Simulation summary

tetragonal ReCrO$_{6}$ (space group P4/mmm, No. 123), lattice parameters set to CrMoO$_{6}$ values by DFT-PBEsol -> density of states N(E) averaged over approximately E$_{F}$ ± 0.2 eV 0.295 states/eV per atom
hexagonal PdSe (palladium(II) selenide) (space group P6$_{3}$/mmc, No. 194) by DFT-HSE06 -> density of states N(E) averaged over approximately E$_{F}$ ± 0.2 eV 0.391 states/eV per atom